Q: What does r2SCAN+rVV10 give for C12H11BrN2O (P-1)?
A: The E_form is -0.03 eV per atom.

Q: What does r2SCAN+rVV10 give for C7H14BrNO (P-1)?
A: The average QTAIM atomic volume of C is 9.1 Å^3, the average QTAIM atomic volume of H is 6.0 Å^3, the average QTAIM atomic volume of O is 14.5 Å^3, the average QTAIM atomic volume of N is 8.5 Å^3 and the average QTAIM atomic volume of Br is 42.3 Å^3.